DFT results

one Pb atom on a free-standing trigonal-prismatic (1H) MoS₂ monolayer with two adjacent S top-bottom pairs missing (where it lands, in a periodic sheet of 77 atoms) was studied in r2SCAN+rVV10, where its energy of the highest occupied state referenced to the atom-side vacuum level equals -5.60 eV and its bottom empty electronic level, measured from the vacuum level on the side where the atom sits equals -5.01 eV. An ordered monolayer of the carboxylic acid C12H24O2 (R-COOH → RCOO* + ½ H2, R = undecyl) on bare Ag(111) (5.56 molecules per nm², 2 per cell) was studied in optB88-vdW on rev-vdW-DF2 geometries (remark: not checked against measurements; noisy by about 0.05 eV), where its substrate workfunction (WF) before SAM deposition equals 4.79 eV.